First-principles data

With HSE06 hybrid DFT, we obtain for nitrogen vacancy near the Si₃N₄/GaN(11̄00) interface (1.3 Å from interface 2 in a-Si₃N₄, coordinated by 3 Si) (remark: one site in one model; a metastable level; the defect moves or rebonds away from this site; not converged with the cell's size; this method missed its lab check) a (+3/+2) charge transition level above the VBM of GaN of 1.96 eV, a conduction band minimum of GaN minus the (+3/+2) charge transition level of 1.25 eV, a thermodynamic charge-state transition energy (+3/+2) measured from the valence band top of amorphous Si₃N₄ of 0.96 eV, a trap level (+3/+2) below EC of a-Si₃N₄ of 3.48 eV, a (+2/+1) charge transition level above the VBM of GaN of 1.86 eV and a conduction band minimum of GaN minus the (+2/+1) charge transition level of 1.35 eV.
With ωB97X-D3(BJ), we obtain for the transition state of the gas-phase ligand exchange SiF4 + GeH4 → SiHF3 + GeH3F (singlet path) an abs(ν_imag) of 299 cm-1, a r_Si–Ge (extra reactant–reactant bond) of 2.90 Å, a Mayer bond order of the additional Si–Ge bond between the two reactants of 0.19 and a Hirshfeld fragment charge (first reactant) of -0.26 e.
Calculations on Hᵢ in zircon (ZrSiO₄) (total magnetic moment 1 μB for q = 0 and 0 μB for q = -1, metastable configuration at q = 0) with HSE06 hybrid DFT (remark: one charge is never the lowest (negative U); one vibration describes it poorly; such values missed their lab check) yield an electron–phonon coupling strength (Huang–Rhys factor) in charge state 0, from the geometry of charge state -1 of 40, a ħΩ (charge 0, 0/-1 configuration coordinate) of 44 meV, an electron–phonon coupling strength (Huang–Rhys factor) in charge state -1, from the geometry of charge state 0 of 42, a ħΩ (charge -1, 0/-1 configuration coordinate) of 54 meV and an emission FWHM at 0 K for hole capture in charge state -1 of 0.67 eV.
Calculations on HCOOH* → COOH* + H* on EtCp-precovered Ir(111) (1.9 EtCp/nm²) (surface cell area 1.61 nm²) with harmonic transition-state theory on r²SCAN+rVV10//rev-vdW-DF2 (remark: the same calculation in rev-vdW-DF2 missed its lab check on clean surfaces' barriers; any barrier to entering the layer is left out) yield a base-10 logarithm of the reaction probability per incident gas molecule at 300 °C, if not blocked by the layer of -1.8.
Calculations on a N_O-Cl_O pair in monoclinic zirconia in P2₁/c (charge +3, spin 1/2, on the O site with 3 Zr at a mean 2.09 Å and the O site with 3 Zr at a mean 2.09 Å, about C1 symmetry, nucleus: N with 1 O at 1.37 Å and 2 Zr at 2.15 to 2.26 Å, part of the defect and with the most spin) with r²SCAN on HSE06 geometries yield an e²Qq/h (¹⁴N) of -6.74 MHz and a site spin magnetisation (Voronoi-cell integration) of 0.748 electrons.
Calculations on Be_Ta in B-tantalum pentoxide with r²SCAN with HSE06 band edges (remark: the host's gap is unsure; the carriers probably lie mostly on the host's atoms) yield a double donor level (+/2+) above Ev of 1.33 eV and a donor level (0/+) above Ev of 1.59 eV.
Calculations on the etch step (*Si)CH3 + H(g) → *Si• + CH4(g) (H• breaking the last C-Si back bond, from the C side; once the site has reacted with 2 H2) on 4H-SiC(0001̄) slab whose top-layer C atoms are each capped with a single H (0.98 nm² surface cell) with r²SCAN+rVV10 (remark: may include the relief of strain in an etched pit; on the hexagonally stacked one of this polytype's two terraces) yield a highest occupied orbital energy ε_HOMO of the slab relative to E_vac (post-step, any volatile product removed) of -2.29 eV, a vacuum-referenced energy of the slab's lowest unoccupied state after reaction and desorption of any volatile product of -1.34 eV and a change in perpendicular dipole moment per cell from the starting surface to the end of the step (positive towards the vacuum, any evolved gas removed) of 0.06 e Å.
Calculations on an O atom (bonded to 1 In and 2 Ga; to 2 Ga without the defect; 3.34 Å from the defect) at interstitial H (charge -1; as a hydroxyl; nearest metals Ga at 2.4 Å, In at 2.6 Å, Ga at 2.6 Å, Ga at 2.9 Å and In at 3.2 Å) in a-InGaO (In:Ga = 1:5) with HSE06 on r²SCAN geometries (remark: such values missed their lab check; a learned potential made the glass; metals trap two of the electrons, and in HSE06 such forms are almost never as stable as charge +1; includes a lasting rearrangement of the glass; the sign means little, as η is near 1) yield a ¹⁷O C_Q of 3.74 MHz.